surface decomposition of (MeCp)* forming cyclo[C(CH2)CHCHCHCH]* + H* on Rh (100) by optB88-vdW//rev-vdW-DF2 (remark: not checked against measurements) => energy of reaction with all species adsorbed separately -0.29 eV
bixbyite In2O3 (Ia-3), Ga on In's site next to N on O's site, charge +2, spin 1/2, on the In site with 6 O at a mean 2.19 Å, about C1 symmetry, nucleus: In with 5 O at 2.10 to 2.17 Å, 3.04 Å from the atom with the most spin by r2SCAN on HSE06 geometries => NQCC of ¹¹⁵In 311 MHz, N↑ − N↓ in the atom's Voronoi cell 0.010 electrons
GaSb (F-43m) with Te replacing 3.12% of the Sb atoms (5.5×10²⁰ cm⁻³), periodically repeated neutral impurities, r2SCAN+rVV10 lattice of the pure host by r2SCAN (remark: not checked against measurements) => spin–orbit coupling (SOC) contribution to the Fermi level position above the conduction band bottom for rigid-band filling of the pure host to the same electron density -0.003 eV
Ga-site vacancy close to the HfO2/GaN(0001) interface, 0.9 Å into GaN from interface 1, Ga-face GaN (0001) / HfO2, mixed 3 N, 1 O coordination by HSE06 (remark: one site in one model; the defect moves or rebonds away from this site) => total spin moment in charge state +2 1 μB, shortest distance between N atoms on opposite sides of the vacancy, charge state +2 1.45 Å, largest Hirshfeld-projected spin on any one atom, an N atom, charge state +2 0.62 μB
gaseous Cu(NEt2), name: (diethylamido)copper by G0W0@ωB97X-D3(BJ)//ωB97X-D3(BJ) (remark: not checked against measurements) => IE of occupied level 13, numbered from the top with degenerate levels merged 15.5 eV, IE of occupied level 14, numbered from the top with degenerate levels merged 18.5 eV, IE of occupied level 15, numbered from the top with degenerate levels merged 19.6 eV, IE of occupied level 16, numbered from the top with degenerate levels merged 22.3 eV, IE of occupied level 17, numbered from the top with degenerate levels merged 23.9 eV, IE of occupied level 18, numbered from the top with degenerate levels merged 26.5 eV
HfZrO4 (Pc), La-on-Hf substitution complexed with a Sc-on-Hf substitution, polar orthorhombic phase, Hf and Zr in alternate (001) planes, charge -1, spin 1/2, about C1 symmetry, nucleus: Zr with 7 O at 2.03 to 2.30 Å, 3.96 Å from the atom with the most spin by r2SCAN on HSE06 geometries (remark: this charge is never the stable one; the isotropic part is numerically unsure by about 3 MHz; the isotropic part lacks core polarization; in a test radical the isotropic part was over 25% off the all-electron value) => isotropic component of the ⁹¹Zr hyperfine tensor -17.7 MHz
GaSb (F-43m) with Al on 3.12% of the Ga sites (5.5×10²⁰ cm⁻³), periodic array of neutral dopants, at the undoped r2SCAN+rVV10 lattice, no spin-orbit coupling by r2SCAN (remark: not checked against measurements) => number of free carriers per dopant atom in the host bands 0.00
an extra Ga atom in amorphous WN, relaxed from the largest voids, mean over sites by RPBE on r2SCAN geometries (remark: the same calculation in r2SCAN missed its lab check; a learned potential made the glass; some hops end in hardly any well; the glass settled further at some sites; a lower path may be missing; an estimate, as the glass settled further at some sites; other atoms move most in some hops; single hops understate the barrier to diffusion) => dissolution energy at the saddle point of the lowest-barrier hop, relative to bulk Ga 2.83 eV
fluorinated wurtzite ZnO(10-10) (F coverage 11.9 nm⁻²), Si atom (in Cl2HSi; bonded to H and 2 Cl, and to O of the surface) of reacted SiHCl3 (split into Cl2HSi (on O) and Cl (on Zn)), coverage 0.75 × 10¹⁴ cm⁻² by PBEsol ΔSCF on r2SCAN+rVV10 geometries (remark: its lab check passed, but had no case like this; the surface is metastable, as it has a lower form; other products may be lower) => binding energy E_b of the silicon 2p3/2 level with respect to the vacuum level of the surface without adsorbates (calibrated to one measured line) 109.17 eV
clean Ru(0001), N atom (bonded to 2 C and Zr) of intact adsorbed Zr(NEtMe)4, coverage 0.63 × 10¹⁴ cm⁻² by r2SCAN on r2SCAN+rVV10 geometries => Bader charge on N in the ground state -1.30 e
adlayer of dmap on Al/Cu-terminated η2-CuAl(001) (axes b < c < a), 1.48 nm² cell, dmap: 1-dimethylamino-2-propoxide by RPBE//rev-vdW-DF2 (remark: not checked against measurements) => integral formation energy per adsorbate at 0.7 nm⁻² coverage, vs. CH4(g), H2O(g), NH3(g) and H2(g) 4.64 eV, integral formation energy per adsorbate at 1.4 nm⁻² coverage, vs. CH4(g), H2O(g), NH3(g) and H2(g) 4.68 eV, integral formation energy per adsorbate at 2.0 nm⁻² coverage, vs. CH4(g), H2O(g), NH3(g) and H2(g) 4.92 eV, integral formation energy per adsorbate at 2.7 nm⁻² coverage, vs. CH4(g), H2O(g), NH3(g) and H2(g) 5.30 eV, integral formation energy per adsorbate at 4.1 nm⁻² coverage, vs. CH4(g), H2O(g), NH3(g) and H2(g) 5.67 eV
α-cristobalite SiO2(101) surface with 4.9 single silanol groups per nm², band of the Ru-O stretch of OH bonded to Ru (mixed with the skeletal bend at C bonded to O and Ru; skeletal bend at Ru bonded to two C and three O; one mode per cell) at the reacting site after the step O-Ru(C5H5)(CO)2* + H2O → O-Ru(OH)(CO)2* + CpH (earlier: RuCpEt(CO)2 binds at O-H and loses Et as C2H6), 1.6 nm² supercell by rev-vdW-DF2 (remark: not checked against measurements; the product may have lower forms; less sure, as it couples to atoms that were held) => I_IR per cell (E ⊥ surface) 9.0 km/mol
wurtzite-type ZnO with cadmium substituted on 25% of the cation sites, biaxially strained (-3%) (0001) film, single Zn36Cd12O48 SQS, coherent polarization reversal through the layered hexagonal phase by HSE06 on r2SCAN+rVV10 geometries => theoretical band gap (at the transition state) 2.02 eV
hydrogen-passivated (2×1) reconstruction of the germanium (001) surface, outside the reaction site, reaction BCl3(g) → BCl2* + Cl* (dissociative adsorption; BCl2 goes to the Ge atom and Cl to the Sn atom) at the two atoms of one dimer (bare Ge and bare Sn), surface cell area 2.56 nm² by HSE06-D3(BJ)//r2SCAN+rVV10 with a ωB97M-V cluster correction (remark: not checked against measurements) => pre-reaction adsorption energy, negative when bound -0.77 eV, E_rxn (product vs. separated reactants) -1.60 eV
calcium and germanium co-doped GaN, rocksalt phase, at 25% and 25% of the cation sites, respectively, fully relaxed, single Ga24Ca12Ge12N48 SQS by PBEsol (remark: the same calculation in HSE06 missed its lab check) => theoretical band gap (counting any defect levels) 1.21 eV
solid HfF4 (C2/c), etch reaction HfF4(s) + 3 H2O(g) → HfF(OH)3(g) + 3 HF(g) by HSE06-D3(BJ)//r2SCAN+rVV10 (remark: only r2SCAN+rVV10 has a lab check's verdict) => ΔE_rxn per atom removed (overall reaction) 3.89 eV